Computed values

PBEsol+D3(BJ)+SOC predicts that SrLu2S2H4 [I4/mmm, tetragonal] has a single-crystal elastic constant C44 of 65.03 GPa, a Voigt-Reuss-Hill Poisson ratio ν_VRH of 0.198, a polycrystalline longitudinal sound velocity of 4.941 km s⁻¹, a S-wave velocity of the polycrystalline material of 3.031 km s⁻¹ and a Θ_D (elastic) of 418.0 K.

PET-OMat-S (machine-learned potential) predicts that LaPdP [P63/mmc, hexagonal] has a lowest q = 0 optical phonon frequency ν_opt (minus sign if imaginary) of 62.76 cm⁻¹.